Crystal & Symmetry & System & Theory & Result \\
\hline
GaP3N6 & Fdd2 & - & r2SCAN+rVV10 & ΔEf -0.6 eV/atom \\
TlSn2Sb & Pmmn, #59 & (110) slab & r2SCAN+rVV10 & work function 4.3 eV \\